r²SCAN run on Sc2FeCo3 (R-3m), (0001)-plane biaxial strain: -1.6% finished: electronic density of states near the Fermi level (within about 0.2 eV) = 0.734 states/eV per atom, spin polarisation near the Fermi level = -54.69 %, maximum site-projected spin moment = 2.582 μB